| compound | system | theory | remark | absolute in-plane polar displacement of the cations with respect to the anions at mid-film [Å] | magnitude of the cation off-centring relative to the anions, perpendicular to the surface, at the centre of the film [Å] |
|---|---|---|---|---|---|
| vacuum-separated Hf₀.₅Zr₀.₅O₂ (112) slab containing 8 cation planes and constructed from the tetragonal structure (space group P42/nmc) | indexed on a 3.6 × 3.6 × 5.2 Å cell, Hf and Zr in alternate planes, with 2 H2O taken up on each face per 37 Å² cell | r²SCAN+rVV10 | not checked against measurements; it may have no barrier to the lower form; only metastable | 0.052 | 0.002 |